Within r2SCAN+rVV10 with HSE06 band edges, interstitial Pd (Pd_i) in PdI2O6 (Pbca, #61) is found to have a zero-phonon line (ZPL) for hole capture at q = 0 of 1.61 eV, a relaxation energy E_rel (hole capture, initial charge 0) of 0.71 eV, an average phonon energy ⟨ħω⟩ for hole trapping at a defect of charge 0 of 29 meV, a lower-bound estimate of the Huang–Rhys parameter S for hole trapping in charge state 0 of 24.3, a classical NMP hole-capture barrier (initial charge state 0) of 0.29 eV and a vertical emission energy for radiative hole capture by the 0 state of 0.90 eV. Within r2SCAN, the (011) facet of CuLaTeS (P2_1/c, #14) (outermost layer Te, subsurface La, from the bulk band edges) is found to have an E_vac − E_VBM of 3.96 eV. Within r2SCAN, the (110) facet of TaCsB2O6 (Pmn2_1, #31) (outermost layer O (out of BO2), subsurface BO (out of BO2) and 2 O, from the bulk band edges) is found to have a CBM depth below vacuum of 2.07 eV. Within r2SCAN, the (110) surface of Cu2MnIn (Fm-3m) (ending in Cu2MnIn over Cu2MnIn) is found to have a vacuum work function of 4.45 eV. Within r2SCAN with HSE06 band edges, a Cl-for-O substitution (Cl_O) in HfAs8O18 (C2/c, #15) (8f site at (0.2, 0.44, 0.56)) is found to have a (-1/+1) level relative to the valence band maximum of 2.37 eV and a (-1/+1) level's depth below the conduction band minimum of 2.78 eV. The (130) facet of NaZnSO4F (C2/c, #15) (outermost layer 2 O, subsurface OF) was studied in r2SCAN, where its position of filled surface states above the valence band edge equals 0.53 eV, its empty surface state depth below E_C equals 0.32 eV and its azimuthally averaged tensile surface stress equals 0.7 N/m. Within r2SCAN, the (210) facet of RhSbS (P2_13, #198) (outermost layer S, subsurface S and 2 Rh, from the bulk band edges) is found to have an E_vac − E_VBM of 5.38 eV. Within r2SCAN with HSE06 band edges, a Co-for-Ga substitution (Co_Ga) in GaAs (in the growth environment that most promotes this defect) (remark: further charges may be stable) is found to have a ΔH_f (E_F = E_VBM + E_g/2) of 0.78 eV. Within r2SCAN, the (100) surface of YWC2 (Pnma) (ending in C over C and YW) is found to have a specific surface energy of 2.43 J m-2. The (0001) facet of Ba(ClO4)2·3H2O (P6_3/m, #176) (outermost layer O3H6, subsurface O, from the bulk band edges) was studied in r2SCAN, where its CBM depth below vacuum equals 1.24 eV. A statistically disordered mixed crystal of YMg1−xZnx (x = 0.5) (Pm-3m, #221) was studied in r2SCAN, where its formation energy per atom equals -0.23 eV per atom. Within r2SCAN with HSE06 band edges, a Te-on-Ca antisite (Te_Ca) in CaTe2O5 (P2_1/c, #14) (remark: further charges may be stable) is found to have a N_unpaired (q = +4) of 0.00, a N_unpaired (q = +2) of 0.00, a N_unpaired (q = 0) of 0.00, a N_unpaired (q = -1) of 1 and a N_unpaired (q = -2) of 0.00. BaP2F12 (P-4m2, #115) was studied in r2SCAN+rVV10, where its energy cost of exfoliation per unit area (ΔE_exf) equals 9.2 meV/Å², its E_exf per atom equals 21 meV atom⁻¹, its monolayer E_vac − E_VBM equals 10.92 eV and its monolayer EA equals 2.06 eV. A vacancy on the O sublattice (V_O) in minrecordite (CaZnC2O6) was studied in HSE06 (remark: further charges may be stable), where its (0/+2) level relative to the valence band maximum equals 2.43 eV, its (0/+2) level's depth below the conduction band minimum equals 3.75 eV, its (-1/0) level relative to the valence band maximum equals 5.23 eV and its (-1/0) level's depth below the conduction band minimum equals 0.95 eV. Within r2SCAN+rVV10 with HSE06 band edges, a vacancy on the Ga sublattice (V_Ga) in Ga2Ag2Te3Se (C2, #5) (in the growth environment that most promotes this defect) (remark: further charges may be stable) is found to have a ΔH_f (E_F = E_VBM + E_g/2) of 1.53 eV. A F-for-S substitution (F_S) in Ga2BiS4 (P4/nnc, #126) (in the growth environment that most promotes this defect) was studied in r2SCAN with HSE06 band edges (remark: further charges may be stable), where its ΔH_f (E_F = E_VBM + E_g/2) equals 0.94 eV.